We ran GGA-PBEsol on the band of the Si-N stretch of N bonded to two C and Si (mixed with the symmetric N-C stretch of CH3 bonded to N; one mode per cell) at the reacting site after the step SiMe3(NMe2) → SiMe3* + NMe2* on bare Si(100), with buckled dimers (p(2×2)) (1.2 nm² cell) (remark: the product may have lower forms) and found that its harmonic vibrational frequency is 655 cm-1.
We ran rev-vdW-DF2 on the band of the symmetric C-H stretch of CH3 bonded to Si (2 modes per cell) at the reacting site after the step SiMe3* → SiMe2* + Me* (earlier: SiMe3(NMe2) dissociates at its bond to NMe2) on clean Al(111) surface (1.1 nm² per periodic cell) (remark: such values missed their lab check in r2SCAN+rVV10; the product may have lower forms) and found that its intensity-weighted centroid of the harmonic frequencies is 2905 cm-1.
When the band of the O-H stretch of OH bonded to Si (2 modes per cell) at the reacting site before the step O-H* + SiMe3(NEt2) → O-SiMe2(NEt2)* + CH4 on amorphous SiO2 with a surface OH density of 4.1 nm⁻² (1.5 nm² per periodic cell) is calculated with GGA-PBEsol (remark: such values missed their lab check in r2SCAN+rVV10; one small patch, and a learned potential made the glass), the intensity-weighted centroid of the harmonic frequencies is 3743 cm-1.
When the band of the antisymmetric Mo-C stretch of C bonded to three Mo and O (mixed with the skeletal bend at C bonded to three Mo and O; one mode per cell) at the reacting site after the step Ru(dmbd)(CO)3 → Ru(dmbd)(CO)2* + CO* (dmbd = 2,3-dimethylbutadiene) on clean Mo(110) surface (1.1 nm² per periodic cell) is calculated with rev-vdW-DF2 (remark: such values missed their lab check in r2SCAN+rVV10; the product may have lower forms), the harmonic vibrational frequency is 298 cm-1.